Computed values

LAK ΔSCF on r2SCAN geometries gives an In atom (with a share of the trapped electrons; neighbours O at 2.13, 2.19, 2.23, 2.30 and 2.47 Å; nearest metal Zn at 2.66 Å; 2.08 Å from the defect) at an O vacancy (charge 0; the missing O was bonded to 2 In, 1 Ga and 1 Zn; nearest metals Zn at 1.7 Å, In at 2.1 Å, In at 2.1 Å, Ga at 2.5 Å and In at 3.3 Å) in amorphous In-Ga-Zn-O (In:Ga:Zn = 1:2:1) (remark: not checked against measurements; a learned potential made the glass) an In 3d binding energy relative to the average for indium in the defect-free film of -0.76 eV.
HSE06 ΔSCF on r2SCAN geometries gives the V_{As}-Te_{As} complex in CuAu-I ordered InGaAs₂ (In and Ga in alternate (001) planes (the real alloy is mostly random), charge +2, atom: In with 2 As at 2.70 to 2.76 Å, 1 Te at 2.93 Å and 1 In at 3.05 Å, 1.9 Å from the defect) (remark: such values missed their lab check, which had only other elements; one k-point can split like atoms by about 0.3 eV) a ΔE_B(In 3d) relative to the perfect crystal of 0.59 eV.